Simulation summary

4H-SiC, vanadium at the Si position paired with Be at the Si position, 4H polytype, charge 0, spin 1/2, on the hexagonal site of Si and the quasi-cubic site of Si, about C1 symmetry, nucleus: C with 3 Si at 1.86 Å, with the most spin
functional: PBEsol on HSE06 geometries
isotropic ¹³C hyperfine coupling constant: 43.1 MHz
¹³C anisotropic hyperfine parameter b (A∥ = a + 2b): 37.1 MHz
spin density integrated over the atom's Voronoi cell: 0.405 electrons

diamond (C), Cr_C center, charge -1, spin 1/2, about D2d symmetry, nucleus: C with 4 C at 1.54 to 1.56 Å, 2.95 Å from the atom with the most spin, mean of 8 alike
functional: hybrid DFT (HSE06)
isotropic ¹³C hyperfine coupling constant: -1.42 MHz
¹³C anisotropic hyperfine parameter b (A∥ = a + 2b): 0.78 MHz
spin density integrated over the atom's Voronoi cell: -0.001 electrons
net p-electron spin within the atom's projector augmented-wave sphere: -0.001 electrons